Crystal & System & Functional & Remark & Ground-state intrinsic atomic orbital charge q_IAO of Si [e] \\
\hline
SiO2 on (110) silicon & Si atom (bonded to 2 O at 1.60 to 1.61 Å, 1 Cl at 2.03 Å and 1 Si at 2.32 Å; bonded to the added Cl; 1.3 Å into the amorphous SiO2 from the interface) at a Si dangling bond (backed by two O and one Si) with added Cl (charge 0; 1.8 Å into the amorphous SiO2 from the interface) in a stack & hybrid DFT (HSE06) & one small model of the interface & 1.30 \\
Si(001)/SiO2/HfO2 stack & Si atom (bonded to 1 O at 1.61 Å and 3 Si at 2.33 to 2.35 Å; bonded to the added O; 7.5 Å into the Si from the Si/SiO2 interface at the channel's upper face) at interstitial O (charge 0; 6.5 Å into the Si from the Si/SiO2 interface at the channel's upper face) in a stack & hybrid DFT (HSE06) & one small model of the interface & 0.57 \\
SiO2 film on Si3N4 & Si atom (bonded to 2 O at 1.62 to 1.63 Å, 1 N at 1.72 Å and 1 Si at 2.43 Å; 1.2 Å from the defect's centre; 0.2 Å into the amorphous Si3N4 from the interface) at an O vacancy (charge 0; 0.3 Å into the amorphous Si3N4 from the interface) in a stack & hybrid DFT (HSE06) & one small model of the interface & 1.34 \\